First-principles data

Compound	Space group	Case	Theory	Remark	Result
Zn₃Se₂Te	Cc	(010) surface plane, 12.3 Å film	r2SCAN	-	electron affinity (EA) 3.59 eV
Ti₅AlSb₂	I4/mcm	(101) surface plane, 11.5 Å film	vdW-DF-cx	-	average DOS within approximately ±0.2 eV of the Fermi level 1.155 states/eV per atom
Ag₅Cu	P-3m1	-	SevenNet-0 (machine-learned potential)	without LO-TO splitting	top zone-centre optical mode 187 cm-1
AgNi₃PdSn	R3m	-	GAM	-	average DOS within approximately ±0.4 eV of the Fermi level 1.168 states/eV per atom
Hf4VC5	-	(001) film, about 11 Å thick ({100} on the underlying cubic axes), with Si for the outermost C	HSE06	-	calculated band gap 0.00 eV
Co2ZnSi	P4/mmm	(110) surface, 7.6 Å film	r2SCAN+rVV10	-	surface energy σ 2.37 J m⁻²
ScCoPdZn	F-43m	Ni substituting for Pd, 1 in 8	r2SCAN+rVV10	-	average DOS within approximately ±0.4 eV of the Fermi level 0.450 states/eV per atom
IrIn3	Pnma	(110) surface, 8.3 Å film	r2SCAN+SOC	-	electron work function 4.15 eV
MgYAuAg	F-43m	-	r2SCAN	-	calculated band gap 0.00 eV
Cd₆SSe₃Te₂	Pm	neutral Cd vacancy defect (site 5 of 6), 24-atom cell	r2SCAN	-	average outward displacement of the defect's nearest neighbors -0.132 Å; maximum host-atom displacement 0.191 Å
Sc₅Sb₄S	I4/mmm	(100) surface plane, 8.1 Å film	r2SCAN+D3(BJ)-ATM	-	surface energy σ 1.19 J m⁻²
post-perovskite magnesium metagermanate	Cmcm	Co substituting for Ge, 1 in 6	r2SCAN+rVV10	-	total magnetization of the cell 1 μB; largest single-site spin moment (m_max) 0.817 μB